DFT results

| Formula | Symmetry | Method | Calculated band gap including spin-orbit coupling [eV] | Mass density [g/cm³] | Decomposition energy ΔEd (compound minus competing phases) [meV atom⁻¹] |
|---|---|---|---|---|---|
| Cu12Nb4Te15S | R3m | HSEsol | 1.39 | 6.28 | 6 |